Simulation summary

CH₃NCCH on Al-terminated RuAl(100) by r2SCAN+rVV10//rev-vdW-DF2 (remark: the same calculation in rev-vdW-DF2 missed its lab check) => formation energy w.r.t. CH₄(g) + NH₃(g) + H₂(g) 3.98 eV
CF2 adsorbed on Ru(0001) by optB88-vdW//rev-vdW-DF2 (remark: the same calculation in rev-vdW-DF2 missed its lab check) => formation energy w.r.t. HF(g) + CH₄(g) + H₂(g) 1.91 eV
CHCHCHCC on Si-terminated NbSi₂(101̄2) by RPBE//rev-vdW-DF2 (remark: the same calculation in rev-vdW-DF2 missed its lab check) => formation energy relative to CH₄(g) and H₂(g) 6.82 eV
Si-precovered (14.1 adatoms/nm²) mixed Co/Si termination of CoSi(100) with one H adatom added, 1.56 nm² cell by RPBE//rev-vdW-DF2 (remark: the same calculation in rev-vdW-DF2 missed its lab check on clean surfaces) => ΔEf (vs. H₂(g)) -0.38 eV